Simulation summary

PBEsol+D3(BJ) run on rhombohedral NaClF₆ [R3̄] finished: average volume per atom = 12.4 Å³ per atom
N12 run on monoclinic Zn₂SnTe₂Se₂ [P2], under 2 GPa finished: average volume per atom = 27.1 Å³ per atom
r2SCAN+SOC run on Zr3ZnIn2 [P4/mmm] finished: average volume per atom = 20.7 Å³ per atom
PET-OMat-S (machine-learned potential) run on orthorhombic Sc₄Mo₂AsTe [Cmmm] (remark: doubtful: it relaxed to a cell whose proportions differ from the given one's by over 8%) finished: average volume per atom = 21.2 Å³ per atom
HSE06 run on stannite Cu2CdSiTe4 [I-42m] finished: average volume per atom = 28.3 Å³ per atom
BLYP run on tetragonal SrMgZrPt₂ [I4̄m2] finished: average volume per atom = 24.2 Å³ per atom
r2SCAN-L run on tetragonal TiRhNi₂ [I4/mmm], under 4.5 GPa finished: average volume per atom = 12.3 Å³ per atom
LDA run on orthorhombic CaAu [Cmcm] finished: average volume per atom = 23.6 Å³ per atom